Computed values

PBEsol on HSE06 geometries predicts that Zn$_{\mathrm{C}}$ in diamond (carbon) (charge -1, spin 1/2, about C3v symmetry, nucleus: Zn with 4 C at 1.78 to 1.85 Å, part of the defect, 1.85 Å from the atom with the most spin) (remark: a mean over unlike nuclei or directions) has a ⁶⁷Zn electric quadrupole coupling e²qQ/h of 79.7 MHz and a site spin magnetisation (Voronoi-cell integration) of 0.141 electrons.
harmonic transition-state theory on optB88-vdW//rev-vdW-DF2 predicts that the reaction Zr(CH2)(CH3)Cp2* → Zr(CH3)Cp2* + CH2* on Al-terminated D023-ZrAl3(110) (remark: the same calculation in rev-vdW-DF2 missed its lab check on barriers; the barrier may be too low, as DFT didn't follow the whole path) has a log10(k$_f$/s⁻¹) at 200 °C of 1.2, a log10(k$_f$/s⁻¹) at 300 °C of 3.3, a log10(k$_f$/s⁻¹) at 400 °C of 4.8 and a log₁₀(k_−1/s⁻¹), reverse step, per site with θ = 1 for each reacting adsorbate, T = 300 °C of 1.2.
HSE06 ΔSCF on r2SCAN+rVV10 geometries gives a C atom (in C6H17N2OZr; bonded to 3 H and N; C-N 1.45 Å) of the adsorbed product of the step O-Zr(NEtMe)3* + H2O → O-Zr(NEtMe)2(OH)* + HNEtMe (earlier: Zr(NEtMe)4 binds at O-H and loses NEtMe as HNEtMe) on α-cristobalite SiO$_2$ (101) with silanol number α$_{OH}$ = 4.9 nm⁻² (single silanols) (θ = 0.61 nm⁻²) (remark: not checked against measurements; the product may have lower forms) a C 1s CLS relative to gas-phase Zr(NEtMe)4 reference (C bonded to 3 H and N, mean over 4 atoms) of 0.35 eV.
r2SCAN+rVV10 gives a surface O atom (bonded to 2 Ti, and to Hf of the adsorbate; level with the adsorbate-free surface's top heavy atom; one of 3 alike) beside the adsorbed product of the step Hf(NMe2)3* → Hf(NMe2)2* + NMe2* (earlier: Hf(NMe2)4 dissociates at its bond to NMe2) on clean (101)-oriented anatase-type TiO$_2$ surface (θ = 0.86 nm⁻²) (remark: the product may have lower forms) a minimum O–Ti bond length of 1.85 Å, a longest O–Ti bond of 2.09 Å and a substrate–adsorbate bond distance d(O–Hf) of 2.11 Å.
r2SCAN on HSE06 geometries predicts that Sn$_{\mathrm{Y}}$ in cubic yttria (Ia-3) (0 charge state, spin-1/2, at the Y site with 6 O neighbors at an average distance of 2.28 Å, near-S$_6$ symmetry) (remark: this charge is never the stable one) has a spin population summed over all O atoms of 0.58 electrons, a spin population summed over all Sn atoms of 0.33 electrons and a spin population summed over all Y atoms of 0.09 electrons.
LAK on r2SCAN geometries gives an O atom (bonded to 3 In; 3.76 Å from the defect) at an O vacancy holding one H (charge -1; as H on metal; the missing O was bonded to 1 In and 3 Ga; nearest metals Ga at 1.7 Å, Ga at 1.9 Å, Ga at 2.2 Å, In at 2.5 Å and Ga at 3.4 Å) in non-crystalline In-Ga oxide of metal composition In:Ga = 1:2 (remark: such values missed their lab check; a learned potential made the glass; it may ionize in a larger cell; metals trap two of the electrons, and in HSE06 such forms are almost never as stable as charge +1) a ¹⁷O quadrupolar coupling constant C_Q of 4.14 MHz.
r2SCAN+rVV10 predicts that adjacent substitutional hafnium (on the tungsten site) and oxygen (on the selenium site) in free-standing monolayer 2H-WSe$_2$ (remark: such values missed their lab check) has a (0/-1) acceptor level above the valence band of 0.56 eV, a (0/-1) acceptor level below the conduction band of 1.14 eV, a (0/-1) charge transition level relative to the vacuum level of -4.78 eV, a (-1/-2) double acceptor level above the valence band of 1.56 eV, a (-1/-2) double acceptor level below the conduction band of 0.15 eV and a (-1/-2) charge transition level relative to the vacuum level of -3.79 eV.
r2SCAN with a full core hole gives an O atom (neighbours Zn at 1.92 Å (which has 4 O), In at 2.12 Å (5 O), In at 2.20 Å (6 O)) in non-crystalline In-Zn oxide of metal composition In:Zn = 5:1 (defect-free, melt-quenched sample 3, broadened by 1 eV, energy scale aligned to the experimental peak of ZnO) (remark: such values missed their lab check; a learned potential made the glass) an O K-edge absorption threshold (taken at a cross-section of 0.25 Mb) of 530.93 eV, a centre of gravity of the oxygen K-edge X-ray absorption spectrum over 528–548 eV of 538.53 eV, an energy position of peak 1 of 2 in the O K-edge X-ray absorption near-edge structure of 532.7 eV and an O K-edge photoabsorption peak location (no. 2 of 2) of 536.0 eV.
PBEsol on r2SCAN+rVV10 geometries gives a shorted capacitor of polar (Pca21) Hf0.5Zr0.5O2 (001) between Ti-ended TiN(111) electrodes (8 cation planes thick, ordered alloy, rock-salt TiN strained to fit the film, single domain, polarization counted from cubic fluorite, with Sn in place of all the outermost cations at its top interface, polarized away from the top interface) (remark: not checked against measurements; an interface reacted; the film became distorted at an interface; the reference film became distorted at an interface) a Δ(E$_{CBM}$ − E$_F$) at the top interface relative to the stoichiometric termination of 1.56 eV.
transition-state theory with Eckart tunneling on PBE0-D3(BJ)//ωB97X-D3(BJ) gives Al(C$_2$H$_5$)$_3$ + NH$_2$ → Al(CH$_3$CH)(C$_2$H$_5$)$_2$ + NH$_3$ (abstraction, gas phase) (remark: in ωB97M-V at 300 °C it's limited by collisions, so only an upper bound; overstated, as the saddle lies below the reactants) a base-10 logarithm of the limiting high-pressure rate constant k$_∞$ in cm³ molecule⁻¹ s⁻¹ at 100 °C of -9.2, a base-10 logarithm of the limiting high-pressure rate constant k$_∞$ in cm³ molecule⁻¹ s⁻¹ at 200 °C of -9.2, a base-10 logarithm of the limiting high-pressure rate constant k$_∞$ in cm³ molecule⁻¹ s⁻¹ at 300 °C of -9.1 and a base-10 logarithm of the limiting high-pressure rate constant k$_∞$ in cm³ molecule⁻¹ s⁻¹ at 400 °C of -9.1.
ωB97M-V//ωB97X-D3(BJ) gives the gas-phase addition W((CH3)3CN)2(N(CH3)2)2 + H2 → WH((CH3)3CNH)((CH3)3CN)(N(CH3)2)2 (remark: not checked against measurements) a Δ$_r$H(298 K) of 18.0 kJ/mol, a ΔG$_r$ at 1 bar and 100 °C of 65.1 kJ/mol, a ΔG$_r$ at 1 bar and 200 °C of 77.9 kJ/mol, a ΔG$_r$ at 1 bar and 300 °C of 90.8 kJ/mol and a ΔG$_r$ at 1 bar and 400 °C of 103.8 kJ/mol.
DFT-r2SCAN gives an O atom (bonded to 4 In; 1.97 Å from the defect) at interstitial H (charge -1; as a hydroxyl; nearest metals In at 2.6 Å, In at 2.7 Å, In at 2.7 Å, In at 2.7 Å and In at 2.9 Å) in a-In$_2$O$_3$ (remark: not checked against measurements; a learned potential made the glass; it may ionize in a larger cell; metals trap two of the electrons, and in HSE06 such forms are almost never as stable as charge +1; without the cell's charged background, about 0.2 eV higher per unit of positive charge; with the core hole its sign may differ) an initial-state ΔBE(O 1s) vs. the O mean in the defect-free film of 0.14 eV and an initial-state O 1s core-level shift (CLS) from the same atom's binding energy in the pristine structure of 0.06 eV.
rev-vdW-DF2 gives the surface reaction Al(CH$_3$)$_3$(ad) → Al(CH$_3$)$_2$(ad) + CH$_3$(ad) on Al-terminated Al$_3$Ta(110) after deposition of 17.2 Al atoms/nm² (simulation cell of 1.4 nm² in the surface plane) (remark: this method missed its lab check on clean surfaces' barriers; the surface itself rearranges) an activation barrier relative to the adsorbed reactant of 0.21 eV, an activation energy of the reverse reaction from the separately adsorbed products of 0.28 eV and an apparent activation barrier, referenced to the gas-phase reactant of -0.50 eV.
DFT-HSE06 gives the Be$_{\mathrm{Si}}$-P$_{\mathrm{C}}$ complex in 4H-silicon carbide (4H polytype, charge 0, spin 1/2, on the hexagonal site of Si and the quasi-cubic site of C, about C1 symmetry, nucleus: C with 4 Si at 1.88 to 1.90 Å, 3.27 Å from the atom with the most spin) a ¹³C isotropic hyperfine parameter a$_{iso}$ of 6.03 MHz, a dipolar ¹³C hyperfine coupling constant T (A∥ = a$_{iso}$ + 2T) of 3.95 MHz, a site spin magnetisation (Voronoi-cell integration) of 0.035 electrons, a s contribution to the site's PAW-sphere spin magnetisation of 0.002 electrons and an atomic p spin population ρ$_p$ (PAW sphere) of 0.021 electrons.
r2SCAN on HSE06 geometries gives the Lu$_{\mathrm{Hf}}$-Ti$_{\mathrm{Hf}}$ complex in baddeleyite-type hafnia (charge +1, spin 1, about C1 symmetry, nucleus: O with 3 Hf at 2.03 to 2.16 Å, 4.04 Å from the atom with the most spin) (remark: in a test radical the isotropic part was over 25% off the all-electron value) a ¹⁷O A$_{iso}$ of -8.73 MHz and a ¹⁷O dipolar hyperfine coupling T (A∥ = a$_{iso}$ + 2T) of -7.13 MHz.
PBE0-D3(BJ)//ωB97X-D3(BJ) predicts that gaseous Ru(CH3C(O)CHC(CH2)O)(acac)2 (acac: acetylacetonate) (remark: the singlet is spin-contaminated, so the true gap may be twice this) has a singlet–triplet splitting E(S) − E(T) of 4.4 kJ/mol.
HSE06 ΔSCF on r2SCAN geometries gives Hf on Zr's site next to La on Zr's site in monoclinic ZrO2 (P21/c) (charge -1, atom: O with 2 Zr at 2.13 to 2.20 Å, 1 Hf at 2.14 Å and 1 La at 2.33 Å, 2.1 Å from the defect) (remark: such values missed their lab check) an O 1s BE shift referenced to the same crystallographic site in the pristine host of -0.27 eV and a ΔE$_B$(O 1s) relative to the perfect-crystal O site average of -0.02 eV.
DFT-HSE06 gives the F$_{\mathrm{O}}$-Hf$_{\mathrm{Al}}$ complex in θ-aluminum oxide (charge -1, spin 1/2, on the O site with 3 Al at a mean 1.83 Å and the Al site with 6 O at a mean 1.93 Å, about C1 symmetry, nucleus: Hf with 5 O at 2.07 to 2.38 Å and 1 F at 2.20 Å, part of the defect and with the most spin) a site spin magnetisation (Voronoi-cell integration) of 0.440 electrons, a s contribution to the site's PAW-sphere spin magnetisation of 0.003 electrons, an atomic p spin population ρ$_p$ (PAW sphere) of 0.009 electrons and a d-orbital spin population in the atom's PAW sphere of 0.353 electrons.
DFT-r2SCAN gives an O atom (bonded to 4 In; 3.43 Å from the defect) at interstitial H (charge -1; as a hydroxyl; nearest metals In at 2.6 Å, In at 2.7 Å, In at 2.7 Å, In at 2.8 Å and In at 2.9 Å) in amorphous InGaZnO_x (In/Ga/Zn molar ratio 2/3/1) (remark: such values missed their lab check; a learned potential made the glass; it may ionize in a larger cell; metals trap two of the electrons, and in HSE06 such forms are almost never as stable as charge +1; includes a lasting rearrangement of the glass) a ¹⁷O quadrupolar coupling constant C_Q of -1.69 MHz and an EFG tensor asymmetry of 0.27.
DFT-r2SCAN predicts that Ta diffusion along the coincidence interface between Mo (110) and the Ti-terminated (111) face of TiN (lattices matched 14:13 by surface cells, in-plane rotation 0.8°, TiN lattice strained to fit by 0.2% and -2.7%) (remark: this method missed its lab check; an idealized interface) has an E$_m$(Ta_Mo–V_Mo) along [-111] of 1.64 eV and an E$_m$(Ta_Mo–V_Mo) along [1-12] of 1.64 eV.
DFT-HSE06 gives V_O near the a-La$_2$O$_3$/a-HfO$_2$ interface (interface 1, depth 4.9 Å into a-La$_2$O$_3$, 4 lanthanum neighbors) (remark: one site in one model; the glass itself may hold the carrier; not converged with the cell's size; this method missed its lab check; includes rebonding) a vertical transition level relative to the a-La$_2$O$_3$ valence band maximum, q = +1 → 0 of 4.50 eV, a Franck-Condon relaxation energy in charge state 0 after the vertical transition from +1 of 0.78 eV, a vertical transition level relative to the a-La$_2$O$_3$ valence band maximum, q = 0 → +1 of 3.06 eV, a Franck-Condon relaxation energy in charge state +1 after the vertical transition from 0 of 0.66 eV and a configuration-coordinate difference ΔQ between the +1 and 0 charge states of 14.5 amu^½ Å.
G0W0@ωB97X-D3(BJ)//ωB97X-D3(BJ) predicts that gaseous HfCl(NMe2)3 (name: chlorotris(dimethylamido)hafnium) (remark: not checked against measurements) has a binding energy of occupied level 7 counted down from the HOMO, degenerate levels counted once of 13.9 eV, a binding energy of occupied level 8 counted down from the HOMO, degenerate levels counted once of 15.1 eV, a binding energy of occupied level 9 counted down from the HOMO, degenerate levels counted once of 15.6 eV, a binding energy of occupied level 10 counted down from the HOMO, degenerate levels counted once of 16.1 eV, a binding energy of occupied level 11 counted down from the HOMO, degenerate levels counted once of 19.9 eV and a binding energy of occupied level 12 counted down from the HOMO, degenerate levels counted once of 22.9 eV.
r2SCAN on HSE06 geometries gives Sc on Hf's site next to Sr on Hf's site in HfZrO4 (Pc) (polar orthorhombic phase, Hf and Zr in alternate (001) planes, charge 0, spin 1/2, about C1 symmetry, nucleus: Sr with 8 O at 2.32 to 3.12 Å, part of the defect, 2.32 Å from the atom with the most spin) (remark: a lower, rearranged state exists; the isotropic part lacks core polarization) an isotropic ⁸⁷Sr hyperfine coupling constant of -24.4 MHz and a dipolar hyperfine coupling constant T of ⁸⁷Sr (A∥ = a$_{iso}$ + 2T) of -7.66 MHz.
rev-vdW-DF2 gives CCC adsorbed on the Al/Cu-terminated (001) surface of η2-CuAl, indexed with b < c < a a minimum adsorbate–surface C–Al distance of 2.03 Å, a minimum adsorbate–surface C–Cu distance of 2.15 Å and a maximum C-C bond length within the adsorbate of 1.37 Å.